{"formula": "Sc2TaB2", "sg": "C2/c", "xc": "GGA-PBEsol", "S-wave velocity of the polycrystalline material [km s⁻¹]": 2.988, "Debye characteristic temperature from elastic data [K]": 394.9}
{"formula": "ZrVSe4", "sg": "P2_1, No. 4", "case": "neutral antisite Zr on the vanadium sublattice, vs. pure elements, 24 atoms/cell", "xc": "HSE", "remark": "doubtful: it includes the strain energy of another functional's geometry", "defect formation energy [eV]": -1.57}